Calculated properties

- M-phase (P21/c) HfO₂ (-111) film with 6 layers of metal ions and vacuum on both sides, 2×1 cell, bare, doped with 1 Si for Hf per 87 Å² cell, dopants in the outermost cation layer: r2SCAN on r2SCAN+rVV10 geometries (remark: not checked against measurements) Si dopant formation energy with α-cristobalite as the source and m-HfO₂ as the sink 1.088 eV per Si, dopant-induced shift in the vacuum-level step ΔE_vac (dopant side minus far side) 0.45 eV
- isolated slab with 6 metal-atom layers built from bulk P42/nmc Hf₀.₅Zr₀.₅O₂ in the (101) orientation, indexed on a 3.6 × 3.6 × 5.2 Å cell, Hf and Zr in alternate planes, bare, doped with 1 Si for Hf per 45 Å² cell, dopants in the middle layers: one-shot HSE06 on r2SCAN+rVV10 orbitals and geometries (remark: not checked against measurements) Si dopant formation energy with α-cristobalite as the source and m-HfO₂ as the sink 0.980 eV per Si